[BLYP] Rh2La3 [R-3]: average volume per atom = 28.4 A^3/atom
[SCAN] Al2NiLi [Fm-3m]: enthalpy of formation = -0.53 eV/atom
[DFT-PBE] TaNiC2 [Pnma]: average volume per atom = 9.7 A^3/atom
[revTPSS] B2 AlIr, at 3 GPa: calculated bandgap = 0.00 eV